First-principles data

Y2ZrSb3 (I4/mmm, #139), P at the Sb position (PSb) (next to 2 Y and 4 Zr), 1 out of 15 | HSE06 | electronic density of states near the Fermi level (within about 0.4 eV): 0.199 states/eV per atom
In2SnSe (I-42d), (110) surface, 4.5 Å film | r²SCAN | conduction band minimum below the vacuum level: 3.6 eV